NiWO4 [Cmmm], spins alternating (001) planes / LDA / net magnetization 0.00 μ_B/atom
L21 Ru2FeSi / PBE (remark: doubtful) / net magnetization 0.97 μ_B/atom
W2VN3 [P-6] / optB88-vdW (remark: doubtful) / net magnetization 0.10 μ_B/atom
Co2FeAl [Cmmm, #65], ordered Cmmm structure with 50% unlike-atom pairs / LDA / net magnetization 1.25 μ_B/atom; vs experiment: Co2FeAl (L2_1, Fm-3m): saturation moment per atom = 1.32 μB (4 K)